Calculated properties

Crystal & Space group & Case & Theory & Remark & Result \\
\hline
ligand substitution [Ce(H$_{2}$O)$_{8}$]³⁺ + C$_{6}$H$_{5}$O$_{3}$⁻ → [Ce(C$_{6}$H$_{5}$O$_{3}$)(H$_{2}$O)$_{6}$]²⁺ + 2 H$_{2}$O in water & - & ligand, in any protonation state: maltolate & PBE0-D3(BJ)/SMD//B3LYP-D4 with 12 explicit outer waters & the same calculation in ωB97M-V/SMD missed its lab check; the method's mean absolute error on like measurements is 3.3 log units & log10 of the stability constant at 25 °C 10.6 \\
hafnium oxide (HfO$_{2}$) & Pca2$_{1}$ & Sc substitutional on Hf paired with a C substitutional on O (Sc$_\text{Hf}$–C$_\text{O}$), most stable configuration of each charge state & DD-r²SCAN & not checked against measurements & (2+/-) thermodynamic transition level above the valence band edge 3.74 eV; ∂(ε(+2/-1) − E$_{VBM}$)/∂P 5 meV/GPa; ∂(E$_{CBM}$ − ε(+2/-1))/∂P 6 meV/GPa \\
reaction Rh(EtCp)(cod)* → Rh(cyclo[CCH2CH2CHCHCH2CH2CH])(EtCp)* + H* on Rh(211) precovered with 7.9 NH per nm² & - & 1.78 nm² cell, cod: 1,5-cyclooctadiene & harmonic transition-state theory on r²SCAN+rVV10//rev-vdW-DF2 & the same calculation in rev-vdW-DF2 missed its lab check on clean surfaces' barriers; the slab's lower magnetic state isn't used; may be too fast, as any rise to the separated fragments isn't counted & log10 k$_{f}$(200 °C) in s⁻¹ 7.9; log10 k$_{f}$(300 °C) in s⁻¹ 8.7; log10 k$_{f}$(400 °C) in s⁻¹ 9.3 \\
ClF$_{3}$ on the (111) face of fluorinated bixbyite In$_{2}$O$_{3}$ with 3.4 bridging F/nm² & - & intact molecule, surface coverage 0.56 nm^-2 & RPBE-D3//r²SCAN+rVV10 & not checked against measurements; partly dissociated, with a bond stretched by over 18%; at best metastable, as a reacted form is lower in r2SCAN+rVV10 & adsorption energy E$_{ads}$ (negative = exothermic) -1.08 eV \\
ordered Ga$_{0.25}$Al$_{0.75}$P & P-43m & Bi substitutional on Ga (Bi$_\text{Ga}$), atomically ordered alloy & DD-RSH-CAM & - & ZPL energy for hole capture by the 0 charge state 1.34 eV; structural relaxation energy after a defect of charge 0 captures a hole 0.15 eV; mean energy of the phonons coupled to hole capture by a centre of charge 0 45 meV; lower limit on the Huang–Rhys factor for hole capture by a center of charge 0 3.2; classical hole capture barrier from the configuration coordinate diagram (initial charge 0) 2.46 eV; emission peak energy for radiative hole capture in charge state 0 1.20 eV \\
OsAl & Pm-3m & Rh migration by the vacancy mechanism, on Al's site, paired with a vacancy of Al & DFT (r2SCAN) & not checked against measurements; a lower, disordered structure isn't counted; in the lowest pair an atom of Os has filled the Al vacancy and left its own site empty & solute–vacancy binding enthalpy at 0 K (positive when the pair is bound) 0.90 eV \\
pyridine adsorbed on bare β-Si3N4(10-10) & - & intact molecule, surface coverage 0.76 nm^-2 & HSE06-D3//r²SCAN+rVV10 & not checked against measurements; the gap nearly closes, so it's sensitive to the cell and method; a bond of the surface opens & adsorption energy E$_{ads}$ (negative = exothermic) -2.82 eV \\
α-cristobalite SiO2(101) with 4.9 single silanols per nm² & - & band of the Si-Si stretch of Si bonded to three Cl and Si (mixed with the symmetric Si-Cl stretch of Cl bonded to Si; one mode per cell) at the reacting site after the step O-SiMe3* + Si2Cl6 → O-Si(SiCl3)Cl2* + SiMe3Cl (earlier: SiMe3(NMe2) binds at O-H and loses NMe2 as HNMe2; SiCl3 = trichlorosilyl), 1.6 nm² cell & rev-vdW-DF2 & the product may have lower forms & ⟨d⟩ of the stretching bonds 2.336 Å \\